r²SCAN+U gives Ba2CuZnO4 [P4/mmm] a calculated direct band gap of 1.90 eV.